Simulation summary

amorphous In-Ga-Zn oxide (In:Ga:Zn = 1:1:4), O atom (bonded to 2 In and 2 Zn; 2.96 Å from the defect) at interstitial H (charge +1; as a hydroxyl; nearest metals Zn at 2.4 Å, Ga at 2.4 Å, Zn at 2.6 Å, In at 2.7 Å and Ga at 2.8 Å)
functional: r2SCAN meta-GGA
remark: not checked against measurements; a learned potential made the glass; includes a lasting rearrangement of the glass; without the cell's charged background, about 0.2 eV higher per unit of positive charge; with the core hole its sign may differ
O 1s binding energy shift in the initial-state approximation, relative to the O mean in the pristine film: 0.48 eV
O 1s binding energy shift in the initial-state approximation, relative to the same atom without the defect: 0.21 eV

amorphous In-Ga-Zn-O (In:Ga:Zn = 4:1:1), O atom (bonded to 3 In and 1 Ga; 3.12 Å from the defect) at an O vacancy (charge +2; the missing O was bonded to 3 In; nearest metals In at 2.3 Å, In at 2.5 Å, In at 2.8 Å, In at 3.0 Å and In at 3.1 Å)
functional: r2SCAN meta-GGA
remark: not checked against measurements; a learned potential made the glass; without the cell's charged background, about 0.2 eV higher per unit of positive charge; with the core hole its sign may differ
O 1s binding energy shift in the initial-state approximation, relative to the O mean in the pristine film: -0.02 eV
O 1s binding energy shift in the initial-state approximation, relative to the same atom without the defect: 0.32 eV

amorphous Ga-Zn oxide (Ga:Zn = 1:5), O atom (bonded to 2 Ga and 1 Zn; 2.88 Å from the defect) at an O vacancy (charge 0; the missing O was bonded to 1 Ga and 3 Zn; nearest metals Ga at 1.6 Å, Zn at 1.7 Å, Zn at 2.6 Å, Zn at 2.8 Å and Ga at 3.2 Å)
functional: r2SCAN meta-GGA
remark: not checked against measurements; a learned potential made the glass; with the core hole its sign may differ
O 1s binding energy shift in the initial-state approximation, relative to the O mean in the pristine film: 0.26 eV
O 1s binding energy shift in the initial-state approximation, relative to the same atom without the defect: -0.03 eV

amorphous indium-zinc oxide (5:1 In:Zn), O atom (bonded to 3 In and 1 Zn; 2.56 Å from the defect) at an O vacancy holding two H (charge 0; as two H on metals; the missing O was bonded to 3 In; nearest metals In at 2.0 Å, In at 2.1 Å, In at 2.2 Å, In at 3.3 Å and Zn at 3.3 Å)
functional: r2SCAN meta-GGA
remark: not checked against measurements; a learned potential made the glass; with the core hole its sign may differ
O 1s binding energy shift in the initial-state approximation, relative to the O mean in the pristine film: 0.56 eV
O 1s binding energy shift in the initial-state approximation, relative to the same atom without the defect: 0.28 eV

a-In2O3, O atom (bonded to 4 In; 3.07 Å from the defect) at interstitial H (charge -1; as a hydroxyl; nearest metals In at 2.3 Å, In at 2.6 Å, In at 2.7 Å, In at 2.9 Å and In at 3.0 Å)
functional: r2SCAN meta-GGA
remark: not checked against measurements; a learned potential made the glass; metals trap two of the electrons, and in HSE06 such forms are almost never as stable as charge +1; includes a lasting rearrangement of the glass; without the cell's charged background, about 0.2 eV higher per unit of positive charge; with the core hole its sign may differ
O 1s binding energy shift in the initial-state approximation, relative to the O mean in the pristine film: -0.08 eV
O 1s binding energy shift in the initial-state approximation, relative to the same atom without the defect: 0.07 eV

amorphous In-Ga-Zn-O (In:Ga:Zn = 5:1:3), O atom (bonded to 2 In and 2 Zn; 3.01 Å from the defect) at an O vacancy (charge +2; the missing O was bonded to 1 In and 3 Zn; nearest metals Zn at 2.2 Å, In at 2.2 Å, Zn at 2.3 Å, Zn at 2.3 Å and In at 2.8 Å)
functional: r2SCAN meta-GGA
remark: not checked against measurements; a learned potential made the glass; without the cell's charged background, about 0.2 eV higher per unit of positive charge; with the core hole its sign may differ
O 1s binding energy shift in the initial-state approximation, relative to the O mean in the pristine film: -0.08 eV
O 1s binding energy shift in the initial-state approximation, relative to the same atom without the defect: 0.20 eV

amorphous In-Ga-Zn-O (In:Ga:Zn = 3:1:1), O atom (bonded to 3 In; 2.60 Å from the defect) at an O vacancy (charge +2; the missing O was bonded to 1 In and 2 Ga; nearest metals Ga at 2.1 Å, Ga at 2.2 Å, In at 2.8 Å, In at 3.4 Å and In at 3.5 Å)
functional: r2SCAN meta-GGA
remark: not checked against measurements; a learned potential made the glass; without the cell's charged background, about 0.2 eV higher per unit of positive charge; with the core hole its sign may differ
O 1s binding energy shift in the initial-state approximation, relative to the O mean in the pristine film: -0.67 eV
O 1s binding energy shift in the initial-state approximation, relative to the same atom without the defect: 0.26 eV

amorphous gallium-zinc oxide (1:1 Ga:Zn), O atom (bonded to 2 Ga and 2 Zn; 3.53 Å from the defect) at interstitial H (charge -1; as H on metal; nearest metals Zn at 1.6 Å, Zn at 1.8 Å, Ga at 3.1 Å, Ga at 3.2 Å and Zn at 3.3 Å)
functional: r2SCAN meta-GGA
remark: not checked against measurements; a learned potential made the glass; usually not the lowest form at this charge; without the cell's charged background, about 0.2 eV higher per unit of positive charge; with the core hole its sign may differ
O 1s binding energy shift in the initial-state approximation, relative to the O mean in the pristine film: 0.04 eV
O 1s binding energy shift in the initial-state approximation, relative to the same atom without the defect: 0.10 eV

amorphous In-Ga-Zn-O (In:Ga:Zn = 1:3:2), O atom (bonded to 2 Ga and 2 Zn; 3.50 Å from the defect) at interstitial H (charge +1; as a hydroxyl; nearest metals Zn at 2.2 Å, Zn at 2.4 Å, In at 2.6 Å, Zn at 2.6 Å and Ga at 2.9 Å)
functional: r2SCAN meta-GGA
remark: not checked against measurements; a learned potential made the glass; without the cell's charged background, about 0.2 eV higher per unit of positive charge; with the core hole its sign may differ
O 1s binding energy shift in the initial-state approximation, relative to the O mean in the pristine film: 0.22 eV
O 1s binding energy shift in the initial-state approximation, relative to the same atom without the defect: 0.21 eV

amorphous In-Zn oxide (In:Zn = 2:1), O atom (bonded to 3 In and 1 Zn; 3.11 Å from the defect) at interstitial H (charge -1; as H on metal; nearest metals Zn at 1.6 Å, Zn at 2.4 Å, In at 2.7 Å, In at 3.3 Å and In at 3.4 Å)
functional: r2SCAN meta-GGA
remark: not checked against measurements; a learned potential made the glass; usually not the lowest form at this charge; without the cell's charged background, about 0.2 eV higher per unit of positive charge; with the core hole its sign may differ
O 1s binding energy shift in the initial-state approximation, relative to the O mean in the pristine film: -0.08 eV
O 1s binding energy shift in the initial-state approximation, relative to the same atom without the defect: -0.09 eV

amorphous indium-gallium oxide (1:1 In:Ga), O atom (bonded to 2 Ga; 2.33 Å from the defect) at an O vacancy with one H 2.5 Å away (charge -1; as H on metal; the missing O was bonded to 3 In; the metals nearest to the vacant site are In at 1.6 Å, In at 1.9 Å, In at 2.2 Å, Ga at 3.2 Å and In at 3.5 Å)
functional: r2SCAN meta-GGA
remark: not checked against measurements; a learned potential made the glass; metals trap two of the electrons, and in HSE06 such forms are almost never as stable as charge +1; without the cell's charged background, about 0.2 eV higher per unit of positive charge; with the core hole its sign may differ
O 1s binding energy shift in the initial-state approximation, relative to the O mean in the pristine film: -0.62 eV
O 1s binding energy shift in the initial-state approximation, relative to the same atom without the defect: -0.32 eV

amorphous In-Ga-Zn-O (In:Ga:Zn = 3:2:1), O atom (bonded to 2 In and 1 Ga; 3.84 Å from the defect) at an O vacancy (charge +2; the missing O was bonded to 2 In and 1 Ga; nearest metals Ga at 2.3 Å, In at 2.5 Å, In at 2.6 Å, Zn at 2.9 Å and In at 3.1 Å)
functional: r2SCAN meta-GGA
remark: not checked against measurements; a learned potential made the glass; without the cell's charged background, about 0.2 eV higher per unit of positive charge; with the core hole its sign may differ
O 1s binding energy shift in the initial-state approximation, relative to the O mean in the pristine film: 0.07 eV
O 1s binding energy shift in the initial-state approximation, relative to the same atom without the defect: -0.01 eV

amorphous indium-gallium oxide (1:2 In:Ga), O atom (bonded to 1 In and 2 Ga; 2.66 Å from the defect) at an O vacancy (charge +2; the missing O was bonded to 3 Ga; nearest metals Ga at 2.1 Å, Ga at 2.4 Å, Ga at 2.5 Å, In at 3.2 Å and Ga at 3.3 Å)
functional: r2SCAN meta-GGA
remark: not checked against measurements; a learned potential made the glass; without the cell's charged background, about 0.2 eV higher per unit of positive charge; with the core hole its sign may differ
O 1s binding energy shift in the initial-state approximation, relative to the O mean in the pristine film: 0.10 eV
O 1s binding energy shift in the initial-state approximation, relative to the same atom without the defect: -0.10 eV

amorphous indium-zinc oxide (1:5 In:Zn), O atom (bonded to 1 In and 3 Zn; 2.94 Å from the defect) at an O vacancy with one H 2.3 Å away (charge -1; as H on metal; the missing O was bonded to 1 In and 4 Zn; the metals nearest to the vacant site are Zn at 1.5 Å, Zn at 1.7 Å, Zn at 2.0 Å, Zn at 2.4 Å and In at 2.4 Å)
functional: r2SCAN meta-GGA
remark: not checked against measurements; a learned potential made the glass; it may ionize in a larger cell; metals trap two of the electrons, and in HSE06 such forms are almost never as stable as charge +1; without the cell's charged background, about 0.2 eV higher per unit of positive charge; with the core hole its sign may differ
O 1s binding energy shift in the initial-state approximation, relative to the O mean in the pristine film: 0.03 eV
O 1s binding energy shift in the initial-state approximation, relative to the same atom without the defect: -0.27 eV

amorphous indium-zinc oxide (1:2 In:Zn), O atom (bonded to 1 In and 2 Zn; 2.64 Å from the defect) at an O vacancy with two H 4.3 Å away (charge 0; as two H on metals; the missing O was bonded to 4 In; the metals nearest to the vacant site are In at 2.2 Å, In at 2.7 Å, In at 2.7 Å, In at 2.9 Å and Zn at 3.0 Å)
functional: r2SCAN meta-GGA
remark: not checked against measurements; a learned potential made the glass; includes a lasting rearrangement of the glass; with the core hole its sign may differ
O 1s binding energy shift in the initial-state approximation, relative to the O mean in the pristine film: 0.14 eV
O 1s binding energy shift in the initial-state approximation, relative to the same atom without the defect: -0.06 eV

low-density non-crystalline InGaZnO4 (mass density 5.24 g/cm³), O atom (bonded to 2 Ga and 1 Zn; 2.52 Å from the defect) at an O vacancy with one H 4.2 Å away (charge -1; as H on metal; the missing O was bonded to 2 In and 1 Zn; the metals nearest to the vacant site are In at 1.6 Å, In at 1.8 Å, Zn at 2.2 Å, Zn at 2.6 Å and In at 3.4 Å)
functional: r2SCAN meta-GGA
remark: not checked against measurements; a learned potential made the glass; metals trap two of the electrons, and in HSE06 such forms are almost never as stable as charge +1; without the cell's charged background, about 0.2 eV higher per unit of positive charge; with the core hole its sign may differ
O 1s binding energy shift in the initial-state approximation, relative to the O mean in the pristine film: -0.01 eV
O 1s binding energy shift in the initial-state approximation, relative to the same atom without the defect: -0.03 eV